Computed values

According to G0W0 with the Bethe-Salpeter equation (from r2SCAN), Mg₂O(SO₄) (C2/m) has a calculated optical gap E_opt from G_0W_0 plus the Bethe-Salpeter equation of 7.41 eV, an energy of the lowest-lying direct excitonic state at the G₀W₀+BSE level of 7.42 eV and a calculated exciton binding energy Eb accounted for in the optical band gap of 0.91 eV.